DFT results

BaCuGa<sub>3</sub> [#107], (100)-oriented surface, 8.8 Å thick by HSE => electron work function 3.31 eV
La<sub>2</sub>Sc<sub>2</sub>Sb<sub>2</sub>P [#139] by HLE17 => mean density of states in a window of roughly ±0.2 eV centred on E<sub>F</sub> 2.359 states/eV per atom
La<sub>4</sub>GeSb [#11] by GGA-PBEsol (remark: doubtful: it relaxed to a cell whose proportions differ from the given one's by over 8%) => V/N 30.7 A^3/atom
RbLiTeCl<sub>6</sub> [#149], neutral interstitial Kr atom, calculated in a cell of 27 atoms by DD-r²SCANH => theoretical maximum gap around the Fermi energy 5.200 eV, theoretical gap between the highest occupied and lowest unoccupied levels 5.200 eV
NiCuIn<sub>3</sub> [#156], Zn-on-In substitution (next to 3 Cu, 6 In and 2 Ni), 1 out of 18 by HSE => substitutional energy -0.10 eV
Ba<sub>8</sub>Pd<sub>3</sub>Cu [#166], neutral Ba vacancy defect (next to 3 Pd), 24-atom cell, μ<sub>i</sub> = μ<sub>i</sub>(pure element) by HSE (remark: doubtful: it includes the strain energy of another functional's geometry) => energy of formation 1.96 eV
W5Mo [C2/m], (100) surface, 18.9 Å film by GGA-PBEsol (remark: doubtful: this method may have relaxed the cell to another structure than the given one) => electron work function 4.22 eV
LaSc<sub>3</sub>Al<sub>8</sub> [#8], Hf-on-Sc substitution (next to 12 Al, 3 La and 1 Sc), 1 out of 9 by r²SCAN+SOC => mean density of states in a window of roughly ±0.4 eV centred on E<sub>F</sub> 0.513 states/eV per atom
K<sub>3</sub>NbO<sub>2</sub>S<sub>2</sub> [#42], (110)-oriented surface, 10.3 Å thick by GGA-PBEsol => surface energy σ 0.29 J/m²
Sn<sub>3</sub>Si<sub>2</sub> [#8], neutral Si vacancy defect (site 2 of 4), supercell size: 30 atoms, chemical potential limit: Si-rich by GGA-PBEsol => energy of formation 1.33 eV
Li3PSe4 [I-42m] by GGA-PBEsol => strong optical absorption onset E<sub>onset</sub> at 10 μm⁻¹ 2.631 eV, reflectivity R(λ = 589 nm) 23.51 %, refractive index at 589 nm 2.882, optical extinction coefficient at a wavelength of 589 nm 0.048, refractive index at 193 nm 2.794, optical extinction coefficient at a wavelength of 193 nm 1.638
Ti<sub>2</sub>TaCu<sub>6</sub> [#191] by LDA (VWN) => mean density of states in a window of roughly ±0.4 eV centred on E<sub>F</sub> 0.558 states/eV per atom
SrTaIr [P4/nmm], (100) surface, 4.5 Å film by PET-MAD-S 1.6 (machine-learned potential) => surface energy σ 1.33 J/m²
SrZn3 [C2/m], (100) surface, 6.1 Å film by GGA-PBEsol => surface energy σ 0.70 J/m²
Ti<sub>2</sub>TaMo<sub>2</sub> [#166], (0001)-oriented surface, 9.2 Å thick by LDA (VWN) => mean density of states in a window of roughly ±0.2 eV centred on E<sub>F</sub> 1.310 states/eV per atom
Ti<sub>5</sub>Co<sub>4</sub>Al [#123], (101)-oriented surface, 5.7 Å thick by r²SCAN (remark: doubtful) => net magnetic moment μ 0.41 μ_B/atom